DFT results

monoclinic Cu3 Sb4 Ti3 (P2₁/c)
functional: r2SCAN+rVV10
remark: the magnetic order is undecided
largest atomic moment: 0.26 μB
magnetisation: 0.00 T
size of the spin polarisation at Fermi level: 0.00 %
lead of parallel spins over the best other order: -1 meV per magnetic atom